harmonic transition-state theory on r2SCAN+rVV10//rev-vdW-DF2 run on reaction Ni(CH2CHCH2)(Cp)* → Ni(Cp)* + CH2CHCH2* on Ni/Si-terminated NiSi(111) precovered with 4.3 I per nm², surface cell area 1.16 nm² (remark: the same calculation in rev-vdW-DF2 missed its lab check on clean surfaces' barriers; the layer rearranges into a higher form than its reference, and a lower one may exist; any barrier to entering the layer is left out; may be too fast, as any rise to the separated fragments isn't counted) finished: log₁₀ of the reaction probability per gas-surface collision at 300 °C, without blocking by the layer = -6.4
HSE06 + one-dimensional multiphonon theory run on 4H-SiC (P63mc), O on C's site next to Sc on Si's site, on the hexagonal site of C and the quasi-cubic site of Si, net spin 0 μB at charge +1 and 1 μB at charge 0 (remark: the carrier changes its orbital on the way; such values missed their lab check badly, and real capture can be far faster) finished: hole-capture cross section of the 0 charge state at 300 K, direct multiphonon process = 3e-22 cm², hole-capture cross section of the 0 charge state at 150 K, direct multiphonon process = 8.7e-23 cm², hole-capture cross section of the 0 charge state at 450 K, direct multiphonon process = 1.4e-21 cm², hole capture coefficient C_p at 300 K by direct multiphonon capture, initial charge state 0 = 2.8e-15 cm³/s, apparent activation energy E_σ for hole capture at charge 0, from the cross-section near 300 K = 0.08 eV
rev-vdW-DF2//r2SCAN+rVV10 run on a rearranged form of amorphous Si3N4 with NH2 and NH, after adsorbing 3.4 HCl per nm², 1.16 nm² cell (remark: a rebuilt layer, which a real surface needn't reach; one patch of a glass that a learned potential made; the starting surface has a lower form) finished: ΔE_vac vs. the unmodified surface (referenced to the potential deep in the slab) = 1.32 eV
RPBE//rev-vdW-DF2 run on the reaction SiH3Cl* → SiH3* + Cl* on Si-terminated C54-TiSi2(111) precovered with 10.3 CH3 per nm², 1.36 nm² cell (remark: the layer has a lower arrangement that the search missed; the surface itself rearranges; counts from the reactant's rearranged layer; the top may be too high, as its layer is in a higher form than the reactant's; may include a further rebuilding of the surface; the barrier may be too low, as DFT didn't follow the whole path) finished: E_TS relative to the gas-phase reactant = 3.56 eV
DFT-HSE06 run on monoclinic HfO2 (P21/c), vacancy of O next to interstitial H, on the O site with 4 Hf neighbours at a mean 2.20 Å, net spin 0 μB at charge -1 and 1 μB at charge -2 (remark: such barriers missed their lab check, and real ones can be far lower) finished: classical activation energy for electron capture at charge -1, from the CC diagram = 0.07 eV
RPBE//rev-vdW-DF2 run on N2O* → NO* + N* on Ir(111) at a MeCp precoverage of 1.9 nm⁻², surface cell area 1.61 nm² (remark: not checked against measurements) finished: reaction energy with each species adsorbed separately = -0.90 eV
DD-PBE0 on HSE06 geometries run on gallium(III) arsenide, defect pair of Zn on the Ga site and a vacant As site, charge +1, spin 1/2, about Cs symmetry, nucleus: Ga with 3 As at 2.40 to 2.41 Å, 4.24 Å from the atom with the most spin, mean of 2 alike (remark: this charge is never the stable one; the isotropic part lacks core polarization) finished: gallium-69 contact hyperfine constant = 22.2 MHz, b(⁶⁹Ga) (axial hf term, A∥ = a + 2b) = 16.0 MHz
RPBE run on Zn at the coincidence heterointerface of Ir(111) on Si-terminated 3C-SiC(111), interfacial solute density of one atom per 0.77 nm², 4:3 surface cells in coincidence at 30°, SiC side strained by 1.9% and 1.9% (remark: the same calculation in r2SCAN missed its lab check; an idealized interface, with no sites tried inside the SiC; the conductor would break within itself first; includes a transfer of charge that parted faces wouldn't have) finished: Rice-Wang change in cleavage work per impurity atom (negative when embrittling), impurity left on the SiC side of the cleaved interface = -0.52 eV
DFT-r2SCAN run on amorphous In-Ga-Zn-O (In:Ga:Zn = 2:3:1), O atom (bonded to 1 In, 1 Ga and 1 Zn; 3.01 Å from the defect) at an O vacancy with one H 3.9 Å away (charge -1; as H on metal; the missing O was bonded to 1 In, 2 Ga and 1 Zn; the metals nearest to the vacant site are Zn at 1.5 Å, Ga at 1.8 Å, Ga at 2.1 Å, Zn at 2.6 Å and In at 3.6 Å) (remark: not checked against measurements; a learned potential made the glass; metals trap two of the electrons, and in HSE06 such forms are almost never as stable as charge +1; without the cell's charged background, about 0.2 eV higher per unit of positive charge; with the core hole its sign may differ) finished: O 1s BE shift (initial state only) vs. mean O BE of the defect-free film = -0.50 eV, initial-state contribution to the O 1s binding energy shift, referenced to the same atom with no defect present = -0.18 eV
LAK on r2SCAN geometries run on amorphous In-Ga-O with In:Ga = 1:2, Ga atom (bonded to 5 O; 2.34 Å from the defect) at interstitial H (charge +1; as a hydroxyl; nearest metals Ga at 2.3 Å, Ga at 2.4 Å, In at 2.5 Å, Ga at 3.0 Å and In at 3.0 Å) (remark: such values missed their lab check; a learned potential made the glass) finished: C_Q (e²qQ/h) of ⁷¹Ga = 15.7 MHz
LC-ωPBE-D3(BJ)/SMD//B3LYP-D4 run on the aqueous reaction H2O2 + Si(OH)3(Ge(GeH3)3) → H2O + Si(OH)3(OGe(GeH3)3), undissociated molecules at 1 mol/L in pure water, no explicit solvent (remark: checked against only a few measurements) finished: ΔG_rxn at 25 °C = -442.4 kJ/mol
r2SCAN+rVV10 run on isolated Bi adatom on Pt(111) (remark: this method missed its lab check on barriers; the program warned about an electronic state) finished: hopping barrier along the easiest diffusion direction = 0.235 eV
binary-encounter-Bethe (BEB) theory on Hartree-Fock orbitals with an ωB97M-V threshold run on gaseous MoO2H(iPr-amd), name: (N,N'-diisopropylacetamidinato)hydridodioxomolybdenum (remark: not checked against measurements) finished: total electron-impact ionization cross section at 10 eV = 0.229 Å², total electron-impact ionization cross section at 12 eV = 0.585 Å², total electron-impact ionization cross section at 15 eV = 2.21 Å², total electron-impact ionization cross section at 20 eV = 8.08 Å², total electron-impact ionization cross section at 30 eV = 17.7 Å², total electron-impact ionization cross section at 50 eV = 26.6 Å²
harmonic transition-state theory on r2SCAN+rVV10//rev-vdW-DF2 run on reaction MoHCp(CO)3* → MoH(CO)3* + (Cp)* on Mo(110) precovered with 1.7 (Cp) per nm², surface cell area 1.75 nm² (remark: the same calculation in rev-vdW-DF2 missed its lab check on clean surfaces' barriers; an adsorbed state may be short-lived; it may split as it lands; only an estimate, as no saddle converged; may be too fast, as any rise to the separated fragments isn't counted) finished: base-10 logarithm of the forward reaction rate constant in s⁻¹ at 200 °C = -19.0, base-10 logarithm of the forward reaction rate constant in s⁻¹ at 300 °C = -13.6, base-10 logarithm of the forward reaction rate constant in s⁻¹ at 400 °C = -9.7
rev-vdW-DF2 run on bare Al(111), ordered monolayer of the phosphonic acid C8H19O3P (R-PO(OH)2 → RPO3* + H2, R = octyl), 4.84 molecules per nm², 1 per cell (remark: this kind of calculation missed its lab check; such tilts were far too large; the molecules pull a cation off the surface, and may etch it) finished: chain tilt angle from the surface normal = 35 °
RPBE//rev-vdW-DF2 run on HCOOH(ads) → COOH(ads) + H(ads) on Rh(111) at a PF3 precoverage of 3.0 nm⁻², surface cell area 1.01 nm² (remark: the clean surface's value is doubtful) finished: E_TS(covered) − E_TS(clean), both relative to the gas phase = 0.02 eV
DFT-HSE06 run on β-gallia, defect pair of Al on the Ga site and Zn on the Ga site, charge 0, spin 1/2, on the Ga site with 4 O at a mean 1.84 Å and the Ga site with 6 O at a mean 2.00 Å, about C1 symmetry, nucleus: Ga with 4 O at 1.83 to 1.86 Å, 3.22 Å from the atom with the most spin (remark: the isotropic part lacks core polarization) finished: gallium-69 contact hyperfine constant = -22.5 MHz, b(⁶⁹Ga) (axial hf term, A∥ = a + 2b) = 0.59 MHz
r2SCAN on r2SCAN+rVV10 geometries run on amorphous GeS2, one H2O molecule, at one cell's bottleneck, centred 2.97 Å from the nearest atom of the undisturbed glass, closest contact H to S 2.76 Å (remark: not checked against measurements; a learned potential made the glass; what the saddle joins is unconfirmed; the top is approximate, as no saddle converged) finished: permeation energy barrier ΔE_perm (top of the easiest pathway through the glass, with the free gas as zero) = 0.01 eV, percolation barrier for diffusion through the glass, measured from the deepest site = 0.48 eV
B3LYP-D4/C-PCM with 12 explicit outer waters run on dication [Ir(C5H7O2)(H2O)4]²⁺ in water, octahedral, singlet, ligand bound by 2 carbonyl O; ligand, in any protonation state: acetylacetonate finished: average Ir–O_carbonyl distance = 2.007 Å, average Ir–OH₂ bond length = 2.079 Å, number of hydrogen bonds accepted from the solute by outer-shell water molecules = 8, H-bond count with outer waters (solute as acceptor) = 3
PBEsol ΔSCF on r2SCAN+rVV10 geometries run on pristine In0.5Ga0.5As (110) facet, surface Ga atom (bonded to 3 As, and to Cl of the adsorbate; 0.4 Å below the adsorbate-free surface's top heavy atom) beside reacted Si2Cl6 (split into Cl5Si2 (on As) and Cl (on Ga)), coverage = 0.69/nm2 (remark: its lab check passed, but had no case like this; the alloy is an ordered stand-in; its calibration, in a metal, may not carry over; other products may be lower) finished: Ga 2p3/2 binding energy (referenced to the vacuum level of the adsorbate-free surface, calibrated to one measured line) = 1121.73 eV
DFT-r2SCAN run on interstitial H in the near-interface region of the Si3N4/GaN(1-100) system, amorphous Si3N4 layer, 1.3 Å away from interface 2, bonded to 1 nitrogen when the charge is +1 and to 1 silicon when it is -1 (remark: one site in one model; one charge is only metastable; its depth differs with its charge; the same calculation in HSE06 missed its lab check) finished: ε(+1/-1) − E_VBM, GaN = 3.15 eV
rev-vdW-DF2 run on 6-layer stack of WSe2 in AbA BcB AbA BcB CaC AbA stacking, sites labeled bottom to top, uppercase for anions and lowercase for cations (remark: not checked against measurements; sensitive to the choice of valence shells) finished: interlayer E_bind (per interface) = 22.49 meV Å⁻²
rev-vdW-DF2 run on Ir in place of one Ta atom 1.2 Å below the Si-terminated TaSi2(10-12) surface (remark: this method missed its lab check on pure metals) finished: Ir-for-Ta substitution energy vs. solid iridium and tantalum = 0.06 eV, segregation energy E_seg with respect to the same type of site at a depth of 4.2 Å (negative if this site is favoured) = -1.04 eV
RPBE//r2SCAN+rVV10 run on bare monoclinic ZrO2(-111), ligand transfer O* + BBr3 → O-BBr2* + Br*, which hands Br to a top Zr atom (originally bonded to 6 O), 1.33 nm² cell (remark: not checked against measurements) finished: adsorption energy before reaction (negative if bound) = -1.46 eV